DFT results

1. tetragonal TiAl3(101)/cubic CdTe(110) contact: r2SCAN+rVV10 with HSE06 band edges (remark: this method failed a lab check: a barrier's change between two metals on one substrate) φ_Bn 0.04 eV, φ_Bp 1.25 eV
2. Au(111) deposited on SrF2(110): r2SCAN+rVV10 with HSE06 band edges φ_Bn 5.08 eV
3. largely disordered AgMg/amorphous HfO2, with 7 O/nm² at the interface: r²SCAN (remark: a learned potential made the glass) vacuum work function of the separated metal slab 3.943 eV
4. orthorhombic NiGe(101) on a SiC(110) (F-43m) substrate: r2SCAN+rVV10 (remark: this method failed a lab check: work of separation) ideal work of separation (W_sep) 2.71 J m-2